Calculated properties

With r2SCAN, we obtain for scheelite-type calcium selenate a net magnetic moment of 0.00 μB per atom. Calculations on monoclinic ordered Rb₀.₅K₀.₅CuH₂ (P2/c, #13) with r2SCAN yield a net magnetic moment of 0.00 μB per atom. With r2SCAN+rVV10, we obtain for orthorhombic lead iodide (Pmma, #51) a net magnetic moment of 0.00 μB per atom. With PBEsol, we obtain for tetragonal ZrLu₂Sb₂ (P4/nmm, #129) a net magnetic moment of 0.00 μB per atom. With r2SCAN+rVV10, we obtain for orthorhombic AgRbSe₄ (P2₁2₁2₁, #19) a net magnetic moment of 0.00 μB per atom. With r2SCAN, we obtain for orthorhombic LuLaS₃ (Cmcm, #63) a net magnetic moment of 0.00 μB per atom. Calculations on tetragonal TaLi₅Si₂O₉ (P4mm, #99) with r2SCAN yield a net magnetic moment of 0.00 μB per atom. Calculations on Zn2SnGeN4 (Pc) with r2SCAN yield a net magnetic moment of 0.00 μB per atom. With r2SCAN+rVV10, we obtain for AsSeI (P212121) a net magnetic moment of 0.00 μB per atom. Calculations on cubic SnLiSb (F-43m, #216) with PBEsol yield a net magnetic moment of 0.00 μB per atom. Calculations on Cs2LiPrBr6 (Fm-3m) with r2SCAN+rVV10 (remark: 4f moments left out) yield a net magnetic moment of 0.00 μB per atom. With r2SCAN, we obtain for hexagonal RuHfGe (P-62m, #189) a net magnetic moment of 0.00 μB per atom.